{"compound": "uncovered W(110) vs. NH2/NH-terminated amorphous Si3N4 (4.3 and 4.3 per nm² respectively)", "system": "initial uptake of HfI4 after the inhibitor trimethoxy(propyl)silane (100 Pa; a layer with a one-molecule gap in each cell wherever it stays), partial pressure of the precursor: 10 Pa", "method": "transition-state theory on rev-vdW-DF2//r2SCAN+rVV10 (no better than guessing on published processes)", "remark": "this method missed its lab check on sticking probabilities; first steps on ideal surfaces, not a film's selectivity; one patch of a glass that a learned potential made; the slab has a lower form; this approach missed its lab check on selectivity", "log10 of the W(110)/Si3N4 uptake rate ratio at 150 °C": 0.0}